{"formula": "amorphous InGaZnO4 of low density (5.24 g/cm³)", "case": "H atom (of a hydroxyl; nearest O at 0.988 and 1.91 Å; its O has Zn at 2.01 Å (which has 4 O), Zn at 2.10 Å (4 O), Zn at 2.19 Å (4 O)) at interstitial H (charge -1; as a hydroxyl; nearest metals Zn at 2.4 Å, Zn at 2.5 Å, Zn at 2.6 Å, In at 3.1 Å and Ga at 3.3 Å)", "xc": "DFT-r2SCAN", "remark": "such values missed their lab check, which had only other elements; a learned potential made the glass; metals trap two of the electrons, and in HSE06 such forms are almost never as stable as charge +1; includes a lasting rearrangement of the glass", "²H C_Q [MHz]": 0.229, "quadrupolar asymmetry parameter η_Q": 0.06}